DFT-r2SCAN run on K1 O6 Sn2 Y1 (Fm-3m) finished: energy of formation = -2.17 eV per atom
DFT-PBEsol run on ordered Ta0.4Nb0.6P (C2/m) finished: energy of formation = -0.63 eV per atom
PBE+U run on Ag2 F1 Mn1 O2 (P-3m1) finished: energy of formation = -1.25 eV per atom
MACE-MPA-0 (machine-learned potential) run on Al1 In2 N3 (P3m1) finished: energy of formation = -0.37 eV per atom
DFT-PBE run on antimony(III) fluoride (SbF3) (Pm-3m) finished: energy of formation = -2.25 eV per atom [measured: SbF3 (Ama2): formation enthalpy = -217.2 kcal/mol (298 K)]
PET-OMAD-S (machine-learned potential) run on HfSnSe4 (I41/a) finished: energy of formation = -0.71 eV per atom
SevenNet-0 (machine-learned potential) run on Al8 Cu3 Ir1 (C2) finished: energy of formation = -0.35 eV per atom
PET-OMAD-S (machine-learned potential) run on As1 Ga7 P6 (R3m) finished: energy of formation = -0.39 eV per atom
vdW-DF-cx run on TaSbO5 (Cmcm) (remark: doubtful: it includes the strain energy of another functional's geometry) finished: energy of formation = -1.74 eV per atom
MACE-MPA-0 (machine-learned potential) run on Cr3 Sb4 W1 (P2/m) (remark: doubtful: it relaxed to a cell whose proportions differ from the given one's by over 8%) finished: energy of formation = 0.25 eV per atom
rSCAN run on Al1 N6 Sc2 Y3 (P2/m) (remark: doubtful: it includes the strain energy of another functional's geometry) finished: energy of formation = -1.81 eV per atom
LAK run on Pt2 Si3 (P-3m1) (remark: doubtful: it includes the strain energy of another functional's geometry) finished: energy of formation = -0.22 eV per atom